Calculated properties

We ran r²SCAN on r²SCAN+rVV10 geometries on a surface Si atom (bonded to 4 Ni, and to C and Co of the adsorbate; 0.2 Å above the adsorbate-free surface's top heavy atom) beside intact adsorbed CoCp(CO)2 on bare NiSi(010), in the setting Pnma, whose b is the shortest axis (coverage 0.89 per nm²) (remark: the thin slab distorts; the surface is metastable, as it has a lower form; partly dissociated, with a bond stretched by over 18%) and found that its Si Bader charge (ground state) is 0.72 e and its Bader atomic charge q(Si) in the core-hole final state, hole charge counted is -0.10 e.